In the lab, AgInTe2 (chalcopyrite, I-42d) shows a band gap of 0.97 eV (300 K). According to HSE06 hybrid DFT, tetragonal silver indium telluride (AgInTe2) (P4/mmm, no. 123) has a calculated energy band gap of 0.00 eV.